Simulation summary

transition-state theory on r2SCAN+rVV10 predicts that Mo(CO)6 adsorbed on a full inhibitor layer of (dimethylamino)dimethyl(octyl)silane (bound by SiMe2(nOct)(NMe2) → SiC11H26N* + CH3*; 1.3 per nm²) on bare tungsten(110) (1.48 nm² surface unit cell, gas-phase pressure of 10 Pa) (remark: not checked against measurements; it binds more strongly between the inhibitors; with estimated vibrations) has a log10 of the equilibrium fractional coverage by the intact molecule, ignoring reactions (250 °C) of -6.9.